First-principles data

monoclinic NaZnNb3O9 (Cc) | r²SCAN | ρ_calc: 4.98 g/cm^3 | E_hull (compound itself excluded from the hull): 37 meV per atom | cohesive energy: 6.03 eV atom⁻¹
tetragonal Pd5Cu2In (P4/mmm) | r²SCAN | atomic volume: 14.6 Å3/atom
trigonal Li2CaTiO4 (P3121) | r²SCAN | net magnetic moment μ: 0.00 μB per atom
orthorhombic ordered Ba1.5Ca0.5Sb (Immm) | r2SCAN+rVV10 | ρ_calc: 4.78 g/cm^3 | cohesive energy: 3.50 eV atom⁻¹ | D(E_F): 0.37 per eV per atom
tetragonal AgZnPO4 (I-4) | PBEsol | ε_s: 7.7
monoclinic ordered Ga0.75Al0.25 (Cm) | a learned potential, harmonic, on a structure that the potential relaxed and DFT didn't | frequency of the softest zone-centre optic mode with a machine-learning interatomic potential (negative when imaginary): 79 1/cm | highest zone-centre mode wavenumber from an ML force field neglecting LO/TO splitting: 324 1/cm | lowest phonon frequency at cell-doubling wavevectors from a machine-learning potential (negative if imaginary): 36 1/cm | frequency of the most unstable phonon mode with a machine-learned interatomic potential (negative, or 0 if all modes are stable): 0 1/cm | upper limit of the phonon spectrum predicted by an ML potential: 324 1/cm | MLIP-predicted mean phonon wavenumber: 154 1/cm
tetragonal ordered PtHg0.5Zn0.5 (P4/mmm) | PBE | ρ_calc: 16.69 g/cm^3 | E_hull (compound itself excluded from the hull): 62 meV per atom | cohesive energy: 3.36 eV atom⁻¹ | D(E_F): 0.26 per eV per atom
rhombohedral Pd3Si (R-3c) | r²SCAN | ρ_calc: 10.03 g/cm^3 | E_hull (compound itself excluded from the hull): 100 meV per atom | cohesive energy: 4.75 eV atom⁻¹ | D(E_F): 0.11 per eV per atom; vs experiment: Pd3Si (Fe3C type, Pnma): density = 10.12 g/cm³